First-principles data

Formula  System  Theory  Remark  Result
rutile TiO₂  titanium-site palladium, charge -2, spin 1, about D2h symmetry, nucleus: Ti with 6 O at 1.86 to 2.00 Å, 3.57 Å from the atom with the most spin, mean of 4 alike  HSE  hardly checked against measurements for such a metal; the orbital term is left out, and may be large  ⁴⁷Ti anisotropic hyperfine coupling b (A∥ = a + 2b) 0.28 MHz
acetic acid adsorbed on β-Si3N4(0001) with 6.0 Cl and 6.0 NH per nm²  adsorbed without dissociation, 0.67/nm²  ωB97M-V//r2SCAN+rVV10  not checked against measurements  adsorbate binding energy Eb (more negative = stronger binding) -0.31 eV
bare (110)-oriented tantalum surface  Cl atom (in Cl3Ta; bonded to Ta) of reacted TaCl5 (split into Cl3Ta (on Ta) and 2 × Cl (on Ta)), θ = 0.81 nm⁻²  r2SCAN on r2SCAN+rVV10 geometries  other products may be lower  ground-state Bader charge of Cl -0.61 e; final-state Bader charge of Cl, including the core-hole charge -0.02 e; adsorbate Bader electron gain in the core-hole state (overstates charge transfer) 0.84
InP  complex formed by phosphorus-site carbon and indium-site silicon, charge 0, C3v symmetry, local vibrational mode: the 2nd highest of 6 found about its light atoms, 2-fold degenerate  r²SCAN  further local modes may be missing  fraction of the mode's kinetic energy localized on the defect's C atom 0.89; fraction of the mode's kinetic energy localized on the defect's Si atom 0.06